| crystal | space group | system | functional | γ_surf [J m-2] |
|---|---|---|---|---|
| Ba3Zn2Ge4(001) surface | C2/m | 8.9 Å film | PET-OMat-S (machine-learned potential) | 0.5 |